We ran RPBE//rev-vdW-DF2 on the reaction Ni(CO)4* → Ni(CO)3* + CO* on the Ni/Si termination of NiSi(111) precovered by N(CH3)2 at 2.6 per nm² (slab area 1.16 × 10⁻¹⁴ cm² per cell) (remark: the layer rearranges into a higher form than its reference, and a lower one may exist; it binds differently on the clean surface; the clean surface's value is doubtful) and found that its energy of the transition state less that on the clean surface, both relative to the gas is 1.40 eV.
When the transition state of the gas-phase abstraction Co(tmeda)Cl2 + NH2 → Co(CH3N(CH3)CH2CHN(CH3)CH3)Cl2 + NH3 (triplet path; tmeda: tetramethylethylenediamine) is calculated with ωB97X-D3(BJ) (remark: spin-contaminated), the magnitude of the imaginary frequency is 429 cm-1, the Co-N distance (additional bond between the two reactants) is 2.02 Å, the Co-N Mayer bond order (additional bond between the two reactants) is 0.44, the total Hirshfeld charge on the first reactant's atoms is -0.09 e and the net spin population on the first reactant's atoms is 2.53.
We ran RPBE on rescaled r2SCAN geometries on interstitial Ar in RuO2 (P42/mnm) (most stable site, Ar next to 7 O and 1 Ru, host Ru displaced off the lattice sites, Ar taken from Ar gas) (remark: not checked against measurements; run without spin, though r2SCAN would give the crystal moments; the small cell strains the interstitial, raising its energy) and found that its solution energy (without zero-point energy) is 8.38 eV and its solution energy (with zero-point energy from r2SCAN) is 8.44 eV.
We ran HISS on the (Cl_C + Be_Si) complex in 4H-silicon carbide (P6_3mc) (hk configuration, C(h) and Si(k) sites, total magnetic moment 1 μ_B for q = 0 and 0 μ_B for q = -1) (remark: depends on the cell's size; such values missed their lab check) and found that its emission width at 0 K (hole capture at charge -1) is 0.53 eV.
When the reaction H* + H* → H2(g) (recombinative desorption) at two top atoms that face each other across a trough (Ge-H and Ge-H) on hydrogen-terminated Ge(110) surface (slab model with a 1.36 nm² lateral cell) is calculated with transition-state theory on HSE06-D3(BJ)//r2SCAN+rVV10 (remark: r2SCAN+rVV10 missed its lab check on barriers), the log10 of the rate constant of crossing the barrier in s⁻¹ (300 °C) is -0.9, the log10 of the rate constant of crossing the barrier in s⁻¹ (400 °C) is 1.4 and the log10 of the rate constant of crossing the barrier in s⁻¹ (500 °C) is 3.2.
When Br on O's site in rhombohedral BaTiO3 (R3m) is calculated with HSE06, the distance from the Br atom to its nearest neighbour, Ti (charge +1) is 2.41 Å, the displacement of the Br atom from the lattice site (charge +1) is 0.08 Å, the distance from the Br atom to its nearest neighbour, Ti (charge 0) is 2.40 Å and the displacement of the Br atom from the lattice site (charge 0) is 0.06 Å.
When MoCl5/a-HfO2 (6.7 F nm⁻²) (non-dissociative adsorption, θ = 0.84 nm⁻²) is calculated with r2SCAN+rVV10 (remark: not checked against measurements; partly dissociated, with a bond stretched by over 18%; one small patch, and a learned potential made the glass; the surface is metastable, as it has a lower form; a bond of the surface opens), the adsorption energy (negative if bound) is -1.85 eV.
When O trapped at a vacancy of C in W2C (P-31m) (the lowest of the inequivalent C sites, O next to 4 W and 2 C, including the vacancy's formation, O taken from O2 gas, removed C referred to the pure element) is calculated with PBEsol on rescaled r2SCAN geometries (remark: not checked against measurements), the solution energy (without zero-point energy) is -0.95 eV and the solution energy (with zero-point energy from r2SCAN) is -0.88 eV.
We ran r2SCAN on the (V_N + C_Si) complex in beta-silicon nitride (P6_3/m) (N site surrounded by 3 Si atoms averaging 1.74 Å away, m_tot(q = -1) = 0 μB, m_tot(q = -2) = 1 μB, q = -2 not in its ground-state configuration) (remark: such values missed their lab check) and found that its emission width at 0 K (hole capture at charge -2) is 0.56 eV.
When migration of the Au_W–V_W pair in tungsten (Im-3m) (path: the lowest for long-range travel) is calculated with PBEsol (remark: this method missed its lab check), the migration barrier at a hydrostatic volume change of -1.5% is 1.872 eV, the migration barrier at a hydrostatic volume change of +1.5% is 1.814 eV, the migration barrier at -2% biaxial strain in the (110) plane in the most favourable orientation is 1.752 eV, the migration barrier at +2% biaxial strain in the (110) plane in the most favourable orientation is 1.743 eV, the migration barrier at -1% strain under uniaxial stress along [100] in the most favourable orientation is 1.830 eV and the migration barrier at +1% strain under uniaxial stress along [100] in the most favourable orientation is 1.820 eV.
We ran r2SCAN on hydrogen at the coincidence-lattice interface of iridium (111) with the (0001) face of β-phase Si3N4 (Γ = 1/1.60 atoms/nm², 25:3 interface supercell, twisted by 30°, Si3N4 lattice strained 3.2% and 3.2%) (remark: this method missed its lab check; an idealized interface, with no sites tried inside the Si3N4; the fracture surfaces are metastable; includes a transfer of charge that parted faces wouldn't have) and found that its Rice-Wang change in the work of separation per solute atom (negative if embrittling) (solute on the Si3N4 fracture surface) is -0.14 eV and its change in the work of separation per area (solute on the Si3N4 fracture surface) is -0.01 J/m².
We ran r2SCAN on Ca on Ga's site at the threading edge (a-type) dislocation in GaN (P63mc) (Burgers vector 1/3⟨11-20⟩, line along [0001], glide plane (1-100), core structure: 8 ring, one defect per 10.4 Å of line) (remark: not checked against measurements) and found that its transition level above the bulk valence band (0/-1, at the core) is 0.70 eV and its transition level above the bulk valence band (0/-1, in the bulk) is 0.14 eV.
We ran r2SCAN on the (Be_Al + B_Al) complex in w-aluminum nitride (lowest formation energy configuration for each q) (remark: not checked against measurements) and found that its lowest principal value of the elastic dipole (positive if it expands the crystal) (charge -1, Fermi level at the valence band top) is -23.4 eV, its middle principal value of the elastic dipole (positive if it expands the crystal) (charge -1, Fermi level at the valence band top) is -15.6 eV and its highest principal value of the elastic dipole (positive if it expands the crystal) (charge -1, Fermi level at the valence band top) is -13.9 eV.
We ran HSEsol on the (O_N + Al_Si) complex in sinoite (disilicon dinitride oxide) (lowest formation energy configuration for each q) (remark: the supercell may bias an open shell's anisotropy; not checked against measurements) and found that its slope of the formation energy with tensile biaxial strain in the (001) plane (charge +1, Fermi level at the valence band top) is -7 meV/% and its slope of the formation energy with tensile strain under uniaxial stress along [100] (charge +1, Fermi level at the valence band top) is -20 meV/%.
When Cd_Al in ordered In0.25Al0.75As (P-43m) (atomically ordered alloy) is calculated with HSE06 (remark: not checked against measurements), the highest stable charge is 0.00 e and the lowest stable charge is -1 e.
We ran r2SCAN+rVV10//rev-vdW-DF2 on the reaction Ir(C2H4)2(acac)(g) + 7 NH3(g) → Ir(s) + 7 HCN(g) + 2 CO(g) + 29/2 H2(g) (acac: acetylacetonate) (remark: this method missed its lab check, putting depositions too far uphill) and found that its electronic reaction energy is 19.61 eV, its reaction free energy with each gas at 1 bar (200 °C) is 6.32 eV, its reaction free energy with each gas at 1 bar (300 °C) is 4.26 eV and its reaction free energy with each gas at 1 bar (400 °C) is 2.16 eV.